{"formula": "Ca5Rh2Sb", "sg": "I4/mcm", "xc": "r2SCAN meta-GGA", "DOS at EF [per eV per atom]": 0.44}
{"formula": "CaAsP2", "sg": "P-1", "xc": "r2SCAN meta-GGA", "elastic constant C24 [GPa]": -18.6, "elastic constant C25 [GPa]": 9.0, "elastic constant C26 [GPa]": 2.8, "elastic constant C34 [GPa]": 14.5, "elastic constant C35 [GPa]": -1.6, "elastic constant C36 [GPa]": -6.6}